DFT results

HSE06 hybrid DFT gives ScIrCoGa [F-43m] (remark: doubtful: it includes the strain energy of another functional's geometry) an energy of formation of -0.67 eV per atom.
r²SCAN+SOC predicts that substitutional Ti on the Zr site (14-fold site) in Zr<sub>5</sub>Al<sub>2</sub>Sn [Fmmm, No. 69] (1 in 20) has a density of states within about 0.4 eV of the Fermi level of 1.114 states/eV per atom.
HSE06 hybrid DFT gives Ti<sub>4</sub>Au<sub>4</sub>AlTl<sub>3</sub> [P-43m, No. 215] a shear modulus (Hill average) of 42.85 GPa, a Young's modulus (Hill average) of 114.8 GPa, an energy of mixing from TiAuAl and TiAuTl in the F-43m structure of -6.293 meV/atom, a Poisson's ratio (Hill average) of 0.340, a longitudinal speed of sound in a polycrystal of 4.013 km/s and a transverse speed of sound in a polycrystal of 1.978 km/s.
DFT (PBEsol) predicts that the (0001) surface of Ti3Mo2 [R-3m] (13.7 Å film) has a density of states within about 0.2 eV of the Fermi level of 1.280 states/eV per atom.
HISS gives Mg<sub>2</sub>ScAs<sub>2</sub> [P-3m1, No. 164] a calculated band gap of 0.00 eV.
SG4 predicts that a neutral Al vacancy in Zr<sub>5</sub>AlSn<sub>2</sub> [C2/c, No. 15] (32-atom cell) has a density of states within about 0.4 eV of the Fermi level of 1.096 states/eV per atom.
HSE06 hybrid DFT predicts that substitutional Os on the Ru site in SrRuGe<sub>3</sub> [I4mm, No. 107] (1 in 5) (remark: doubtful: it includes the strain energy of another functional's geometry) has a substitution energy of 0.67 eV.
HSE12+SOC gives Sn<sub>5</sub>S<sub>8</sub>Se<sub>2</sub> [C2/m, No. 12] (remark: doubtful) a hole mass (harmonic mean over directions) of 0.616 m_e.
DFT (PBEsol) gives Ir substituting for Rh in NbRhPtPd [I-4m2] (11.1% Ir) a density of states within about 0.4 eV of the Fermi level of 0.694 states/eV per atom.
HSE06 hybrid DFT predicts that the Sr<sub>2</sub>Ca<sub>2</sub>Mg (110) surface [I4/mmm, No. 139] (11.7 Å film) has a density of states within about 0.2 eV of the Fermi level of 0.837 states/eV per atom.
DFT (PBEsol) gives neutral Sc on the Pd site (site 4 of 5) in Sc<sub>3</sub>Pd<sub>12</sub>Sb [P4/mmm, No. 123] (32-atom cell) a density of states within about 0.4 eV of the Fermi level of 0.331 states/eV per atom.
rev-vdW-DF2 gives ZrNbTi6Si8 [P2/m] a density of states within about 0.4 eV of the Fermi level of 0.603 states/eV per atom.
r2SCAN meta-GGA gives substitutional Mo on the Fe site in Sc<sub>3</sub>FeC<sub>3</sub> [Cmcm, No. 63] (1 in 4) a density of states within about 0.4 eV of the Fermi level of 0.434 states/eV per atom, a spin polarisation near the Fermi level of 1.32 %, a net spin moment of the cell of 5.208 μB and a largest spin moment on one atom of 1.593 μB.
r2SCAN meta-GGA gives the (100) surface of Zn5S3Se2 [Imm2] (7.7 Å film) a calculated band gap of 2.77 eV.
r2SCAN meta-GGA gives sodium disulfide [I4/mmm, No. 139] a mean electron mass of 0.58 electron masses.
MACE-MPA-0 (machine-learned potential) predicts that GaFe<sub>3</sub>N<sub>4</sub> [P-43m, No. 215] has a shear modulus (Hill average) of 27.59 GPa, a Young's modulus (Hill average) of 72.03 GPa, a highest zone-centre vibration of the computed cell of 274.4 cm⁻¹, an energy of mixing from GaN and FeN in the F-43m structure of 169.0 meV/atom, a Poisson's ratio (Hill average) of 0.305 and a longitudinal speed of sound in a polycrystal of 4.105 km/s.
DFT-LDA predicts that a freestanding sheet of VSn<sub>2</sub>Se<sub>6</sub> [C2/m, No. 12] (1 layer) has a net moment of 0.11 μB per atom.
HSE06 hybrid DFT gives Cd<sub>5</sub>SeS<sub>2</sub>Te<sub>2</sub> [Cm, No. 8] an energy of mixing from Cd5S3Te2 and Cd5Se3Te2 in the Imm2 structure of 1.597 meV/atom.
HSE06 hybrid DFT predicts that Cu2Ni3Ge2 [R-3m] has a density of states within about 0.4 eV of the Fermi level of 0.315 states/eV per atom.
DFT (PBEsol) predicts that the ErCoSi<sub>2</sub> (001) surface [Cmcm, No. 63] (3.9 Å film) has a work function of 4.04 eV.
DFT (PBEsol) predicts that neutral Nb on the Ni site in NbCo<sub>4</sub>Ni [F-43m, No. 216] (24-atom cell) has a density of states within about 0.4 eV of the Fermi level of 1.439 states/eV per atom, a spin polarisation near the Fermi level of -35.42 % and a largest spin moment on one atom of 0.765 μB.
r2SCAN meta-GGA gives substitutional Mo on the Ta site in Ta<sub>2</sub>RhC [R-3m, No. 166] (1 in 14) a substitution energy of 1.04 eV.
DFT (PBEsol) gives the TiMnSb (11-20) surface [P6<sub>3</sub>/mmc, No. 194] (6.7 Å film) (remark: doubtful) a mean distance to the nearest neighbour of 2.691 Å, a distance between the film's outermost nuclei of 5.013 Å and a shortest distance between two atoms of 2.631 Å.
DFT (PBEsol) gives substitutional Cd on the Bi site (site 2 of 2) in ScBi<sub>2</sub>InO<sub>6</sub> [R3, No. 146] (1 in 8) a substitution energy of 1.61 eV.
r²SCAN+SOC gives the Ti<sub>2</sub>W<sub>2</sub>C<sub>3</sub> (001) surface [C2/m, No. 12] (15.4 Å film) (remark: doubtful: it includes the strain energy of another functional's geometry) a surface energy of 2.74 J/m².
SevenNet-0 (machine-learned potential) predicts that the (010) surface of Cd4S3Se [C2/m] (3.9 Å film) has a surface energy of 0.28 J/m².
BEEF-vdW predicts that substitutional Ta on the W site in Ba<sub>2</sub>La<sub>2</sub>ZnW<sub>2</sub>O<sub>12</sub> [R-3, No. 148] (1 in 4) (remark: doubtful: it includes the strain energy of another functional's geometry) has a substitution energy of -0.13 eV.
r2SCAN meta-GGA gives the potassium manganese chloride (001) surface [P2<sub>1</sub>/m, No. 11] (8.0 Å film) (remark: not the ground state) an ionization potential of 5.90 eV.
r²SCAN+rVV10 gives substitutional Fe on the Cu site (next to 3 In and 6 Y) in YCuIn [P31m, No. 157] (1 in 9) a substitution energy of 1.14 eV.
DFT (PBEsol) gives the Zr<sub>2</sub>ZnN (100) surface [Cmcm, No. 63] (4.9 Å film) a density of states within about 0.2 eV of the Fermi level of 0.907 states/eV per atom.
rev-vdW-DF2 gives a neutral La vacancy (next to 3 S and 3 Te) in La8AsTe4S3 [R-3m] (32-atom cell, from the pure elements) (remark: doubtful: it includes the strain energy of another functional's geometry) a defect formation energy of 2.46 eV.
SCAN predicts that InAlPSb [P222<sub>1</sub>, No. 17] has a calculated widest gap near the Fermi level of 0.575 eV and a calculated gap between filled and empty levels of 0.575 eV.